Simulation summary

## clean (0001) facet of α-phase Al₂O₃, ordered monolayer of the thiol C6H6S (R-SH → RS* + H*, R = phenyl, H* on a surface anion), grafting density 2.56 molecules/nm², 1 per simulation cell
r2SCAN+rVV10 on rev-vdW-DF2 geometries results
remark: this kind of calculation missed its lab check; such changes were mostly too negative
work function shift relative to the uncoated surface, from the vacuum potential step in the absence of band bending: -0.45 eV